{"compound": "a free-standing (001) film of 6 cation layers cut from α-PbO2-type (Pbcn) SnO2", "system": "indexed on a 4.7 × 5.7 × 5.2 Å cell, 2×1 cell, with 3 HF taken up on each face per 54 Å² cell", "method": "r2SCAN+rVV10", "remark": "not checked against measurements", "surface stress along the cell's 9.45 Å edge (positive if tensile) [N/m]": 0.76, "surface stress perpendicular to the cell's 9.45 Å edge (positive if tensile) [N/m]": 0.49, "magnitude of the shear surface stress along the cell's 9.45 Å edge [N/m]": 0.00}